DFT results

Compound & Symmetry & Functional & DOS near E_F (about ±0.4 eV) [states/eV per atom] \\
\hline
Pt5PdTe12 & C2/m & r2SCAN-L & 0.361 \\